[r2SCAN] RbBiCu2F8 in I422: DOS effective mass m_d* of the conduction band = 9.9 m₀, N_c at room temperature = 7.8e+20 cm^-3, spacing of the two lowest conduction bands in the spin channel of the CBM = 0.00 eV, hole effective mass = 7.2 m₀, density-of-states mass m_d* for holes = 9.2 m₀, effective density of states for holes at room temperature = 7e+20 cm^-3
[r2SCAN] Y5Ru2Pt in I4/mcm: average net Bader charge per Y atom = 1.43 e, average net Bader charge per Ru atom = -2.15 e, average net Bader charge per Pt atom = -2.86 e